First-principles data

According to PBE, from the elastic constants, CoNi2Be5 (P4/mmm) has a polycrystalline longitudinal sound velocity of 7.75 km/s, a v_t (polycrystal) of 4.59 km/s and a Debye characteristic temperature from elastic data of 731 K.

At the r²SCAN, from the elastic constants level, Li5Ca3MnN6 (P31m) shows a polycrystalline longitudinal sound velocity of 7.39 km/s, a v_t (polycrystal) of 4.41 km/s and a Debye characteristic temperature from elastic data of 632 K.

At the r²SCAN, from the elastic constants level, strontium metatantalate (P4/mmm) shows a polycrystalline longitudinal sound velocity of 6.92 km/s, a v_t (polycrystal) of 3.71 km/s and a Debye characteristic temperature from elastic data of 505 K.

At the PBEsol, from the elastic constants level, Pd2PbSn3 (R3m) shows a polycrystalline longitudinal sound velocity of 3.48 km/s, a v_t (polycrystal) of 1.47 km/s and a Debye characteristic temperature from elastic data of 174 K.

At the r²SCAN+rVV10, from the elastic constants level, vacancy-ordered double perovskite Rb2TiI6 shows a polycrystalline longitudinal sound velocity of 2.34 km/s, a v_t (polycrystal) of 1.26 km/s and a Debye characteristic temperature from elastic data of 120 K.

At the PBE, from the elastic constants level, Ti3CoB2 (Amm2) shows a polycrystalline longitudinal sound velocity of 7.70 km/s, a v_t (polycrystal) of 4.43 km/s and a Debye characteristic temperature from elastic data of 643 K.

As measured, GeO2 (P42/mnm) has a longitudinal speed of sound of 8.56 km/s (rutile, 293 K, Hill average of single-crystal elastic constants, ultrasonic pulse), a transverse speed of sound of 4.9 km/s (rutile, 298 K) and a Debye temperature of 870 K (tetragonal). According to r²SCAN, from the elastic constants, rutile germania (P4_2/mnm) has a polycrystalline longitudinal sound velocity of 8.50 km/s, a v_t (polycrystal) of 4.89 km/s and a Debye characteristic temperature from elastic data of 755 K.

At the r²SCAN, from the elastic constants level, Ra2AcBiO6 (C2/m) shows a polycrystalline longitudinal sound velocity of 4.18 km/s, a v_t (polycrystal) of 2.03 km/s and a Debye characteristic temperature from elastic data of 255 K.